First-principles data

We ran r2SCAN on Ni4ZnGa3 (R3) and found that its current spin polarisation (positive for majority spin) is 0.00 %, its minimum directional plasma frequency is 4.53 eV, its largest principal value of the plasma frequency tensor is 4.60 eV, its ρ × λ is 10.2 10⁻¹⁶ Ω m², its ρ × λ (best axis) is 10.1 10⁻¹⁶ Ω m² and its resistivity–mean free path product along the least favorable axis is 10.3 10⁻¹⁶ Ω m². When ErIrSn (P6̄2m, #189) is calculated with r2SCAN, the current spin polarisation (positive for majority spin) is 0.00 %, the minimum directional plasma frequency is 2.95 eV, the largest principal value of the plasma frequency tensor is 4.43 eV, the ρ × λ is 17.8 10⁻¹⁶ Ω m², the ρ × λ (best axis) is 11.1 10⁻¹⁶ Ω m² and the resistivity–mean free path product along the least favorable axis is 25.5 10⁻¹⁶ Ω m².